binary-encounter-Bethe (BEB) theory on Hartree-Fock orbitals with an ωB97M-V threshold predicts that gaseous GeFBr3 (name: tribromofluorogermane) (remark: not checked against measurements) has a Maxwellian EII rate coefficient at kT_e = 2 eV of 2.4e-16 m³/s, a Maxwellian EII rate coefficient at kT_e = 3 eV of 2.5e-15 m³/s, a Maxwellian EII rate coefficient at kT_e = 5 eV of 1.8e-14 m³/s and a Maxwellian EII rate coefficient at kT_e = 10 eV of 9.9e-14 m³/s.